Calculated properties

According to rev-vdW-DF2, an antiparallel bilayer of Bi2Se3 on InSe midway between AbbA BaCbA and AbbA CbAcB stacking (sites lettered from the bottom, anions in capitals, strained to a common lattice) (remark: not checked against measurements; sensitive to the choice of valence shells) has an energy relative to AbbA BaCbA stacking of 12.91 meV per unit cell and an interlayer spacing between the facing atomic planes of 3.039 Å.